| crystal | symmetry | theory | remark | result |
|---|---|---|---|---|
| In4 N12 P6 S1 | Cm | r²SCAN | signs depend on the cell's orientation | piezoelectric strain coefficient (d31) -1.5 pC/N; piezoelectric strain coefficient (d32) -2.1 pC/N; piezoelectric strain coefficient (d33) 0.1 pC/N; piezoelectric strain coefficient (d35) 3.9 pC/N |
| triclinic bikitaite (LiAlSi₂O₆·H₂O) | - | r²SCAN | signs depend on the cell's orientation | piezoelectric strain coefficient (d21) -0.2 pC/N; piezoelectric strain coefficient (d22) 0.3 pC/N; piezoelectric strain coefficient (d23) -0.1 pC/N; piezoelectric strain coefficient (d24) 1.5 pC/N; piezoelectric strain coefficient (d25) 1.2 pC/N; piezoelectric strain coefficient (d26) -1.1 pC/N |
| NiAsO3 | P1 | r2SCAN+U and HSE06 | signs depend on the cell's orientation | piezoelectric strain coefficient (d31) 4.4 pC/N; piezoelectric strain coefficient (d32) -2.6 pC/N; piezoelectric strain coefficient (d33) -4.1 pC/N; piezoelectric strain coefficient (d34) -7.7 pC/N; piezoelectric strain coefficient (d35) 1.9 pC/N; piezoelectric strain coefficient (d36) 3.5 pC/N |
| h-YInO₃ | - | r²SCAN | signs depend on the cell's orientation | piezoelectric strain coefficient (d15) 0.1 pC/N; piezoelectric strain coefficient (d31) -0.1 pC/N; piezoelectric strain coefficient (d33) 0.0 pC/N |
| Al1 Ca2 In1 S5 | Cmc2₁ | r²SCAN | signs depend on the cell's orientation | piezoelectric strain coefficient (d15) 5.9 pC/N; piezoelectric strain coefficient (d24) 13.5 pC/N; piezoelectric strain coefficient (d31) -0.7 pC/N; piezoelectric strain coefficient (d32) 5.4 pC/N; piezoelectric strain coefficient (d33) 7.7 pC/N |
| Cu6SnWSe8 | F-43m | r²SCAN | signs depend on the cell's orientation | piezoelectric strain coefficient (d14) -1.0 pC/N |
| Bi2 Ge1 O5 | Cmc2₁ | r²SCAN | signs depend on the cell's orientation | piezoelectric strain coefficient (d15) -8.0 pC/N; piezoelectric strain coefficient (d24) 35.8 pC/N; piezoelectric strain coefficient (d31) 0.6 pC/N; piezoelectric strain coefficient (d32) 14.2 pC/N; piezoelectric strain coefficient (d33) 23.6 pC/N |
| Ba2 Bi1 Ca2 O1 P1 | I4mm | r2SCAN+rVV10 and r2SCAN | signs depend on the cell's orientation | piezoelectric strain coefficient (d15) 1.1 pC/N; piezoelectric strain coefficient (d31) -3.6 pC/N; piezoelectric strain coefficient (d33) 7.6 pC/N |
| P2 Rh1 Si3 | P1 | r²SCAN | signs depend on the cell's orientation | piezoelectric strain coefficient (d11) -0.4 pC/N; piezoelectric strain coefficient (d12) -0.1 pC/N; piezoelectric strain coefficient (d13) 0.1 pC/N; piezoelectric strain coefficient (d14) 0.1 pC/N; piezoelectric strain coefficient (d15) -0.2 pC/N; piezoelectric strain coefficient (d16) -0.3 pC/N |
| In4Sn3O12 | P1 | r²SCAN | signs depend on the cell's orientation | piezoelectric strain coefficient (d21) 0.4 pC/N; piezoelectric strain coefficient (d22) -0.4 pC/N; piezoelectric strain coefficient (d23) 0.3 pC/N; piezoelectric strain coefficient (d24) 1.0 pC/N; piezoelectric strain coefficient (d25) 0.0 pC/N; piezoelectric strain coefficient (d26) 0.6 pC/N |
| Co1 Ge1 Li2 S4 | Pc | r2SCAN and HSE06 | signs depend on the cell's orientation | piezoelectric strain coefficient (d11) -3.4 pC/N; piezoelectric strain coefficient (d12) 1.4 pC/N; piezoelectric strain coefficient (d13) 2.5 pC/N; piezoelectric strain coefficient (d15) -2.2 pC/N; piezoelectric strain coefficient (d24) 2.8 pC/N; piezoelectric strain coefficient (d26) 5.1 pC/N |
| Be2 S1 Te1 | I4̄2d | r²SCAN | signs depend on the cell's orientation | piezoelectric strain coefficient (d14) 4.0 pC/N; piezoelectric strain coefficient (d36) 3.9 pC/N |
| GaTe | R3m | r2SCAN+rVV10 and r2SCAN | signs depend on the cell's orientation | piezoelectric strain coefficient (d15) 2.9 pC/N; piezoelectric strain coefficient (d22) -1.9 pC/N; piezoelectric strain coefficient (d31) -0.2 pC/N; piezoelectric strain coefficient (d33) 2.2 pC/N |
| F2 I2 O6 Sn1 | P2₁ | r2SCAN+rVV10 and r2SCAN | signs depend on the cell's orientation | piezoelectric strain coefficient (d14) 1.4 pC/N; piezoelectric strain coefficient (d16) -7.6 pC/N; piezoelectric strain coefficient (d21) 0.6 pC/N; piezoelectric strain coefficient (d22) 2.5 pC/N; piezoelectric strain coefficient (d23) -1.6 pC/N; piezoelectric strain coefficient (d25) 0.7 pC/N |
| F1 O2 Sc1 Sn1 | P4mm | r²SCAN | signs depend on the cell's orientation | piezoelectric strain coefficient (d15) 5.3 pC/N; piezoelectric strain coefficient (d31) 13.9 pC/N; piezoelectric strain coefficient (d33) -55.6 pC/N |
| Ba2Ag2TeSF2 | P4mm | r²SCAN | signs depend on the cell's orientation | piezoelectric strain coefficient (d15) 2.6 pC/N; piezoelectric strain coefficient (d31) -0.2 pC/N; piezoelectric strain coefficient (d33) 0.4 pC/N |
| Ba1 Ga2 Ge1 S6 | P1 | r²SCAN | signs depend on the cell's orientation | piezoelectric strain coefficient (d11) 1.4 pC/N; piezoelectric strain coefficient (d12) -1.5 pC/N; piezoelectric strain coefficient (d13) -2.4 pC/N; piezoelectric strain coefficient (d14) 4.5 pC/N; piezoelectric strain coefficient (d15) 27.4 pC/N; piezoelectric strain coefficient (d16) -9.0 pC/N |
| γ-PbGe₄O₉ | - | r²SCAN | signs depend on the cell's orientation | piezoelectric strain coefficient (d14) -5.3 pC/N; piezoelectric strain coefficient (d16) -27.7 pC/N; piezoelectric strain coefficient (d21) -2.0 pC/N; piezoelectric strain coefficient (d22) -5.7 pC/N; piezoelectric strain coefficient (d23) -0.2 pC/N; piezoelectric strain coefficient (d25) -6.8 pC/N |
| Ge1 Mo1 O6 V1 | Pc | r2SCAN+U and HSE06 | signs depend on the cell's orientation | piezoelectric strain coefficient (d11) -2.0 pC/N; piezoelectric strain coefficient (d12) -1.7 pC/N; piezoelectric strain coefficient (d13) 1.1 pC/N; piezoelectric strain coefficient (d15) 2.0 pC/N; piezoelectric strain coefficient (d24) 2.6 pC/N; piezoelectric strain coefficient (d26) -5.6 pC/N |
| Bi2Cu2O2TeS | P4mm | r²SCAN | signs depend on the cell's orientation | piezoelectric strain coefficient (d15) 34.6 pC/N; piezoelectric strain coefficient (d31) 0.1 pC/N; piezoelectric strain coefficient (d33) 14.7 pC/N |
| Ba1 Ga2 Se4 | I422 | r2SCAN+rVV10 and r2SCAN | signs depend on the cell's orientation | piezoelectric strain coefficient (d14) -6.5 pC/N |
| Bi1 Nb1 O6 Ti1 | P1 | r²SCAN | signs depend on the cell's orientation | piezoelectric strain coefficient (d21) -2.3 pC/N; piezoelectric strain coefficient (d22) 7.5 pC/N; piezoelectric strain coefficient (d23) 0.7 pC/N; piezoelectric strain coefficient (d24) -8.2 pC/N; piezoelectric strain coefficient (d25) 0.4 pC/N; piezoelectric strain coefficient (d26) -0.2 pC/N |
| Lu1 O9 P3 | Cc | r²SCAN | signs depend on the cell's orientation | piezoelectric strain coefficient (d11) -0.6 pC/N; piezoelectric strain coefficient (d12) -2.0 pC/N; piezoelectric strain coefficient (d13) -1.0 pC/N; piezoelectric strain coefficient (d15) -1.3 pC/N; piezoelectric strain coefficient (d24) 4.1 pC/N; piezoelectric strain coefficient (d26) 1.2 pC/N |
| RbLiMoO4 | Cc | r²SCAN | signs depend on the cell's orientation | piezoelectric strain coefficient (d11) -10.0 pC/N; piezoelectric strain coefficient (d12) 6.6 pC/N; piezoelectric strain coefficient (d13) 0.1 pC/N; piezoelectric strain coefficient (d15) -5.7 pC/N; piezoelectric strain coefficient (d24) -13.8 pC/N; piezoelectric strain coefficient (d26) 8.0 pC/N |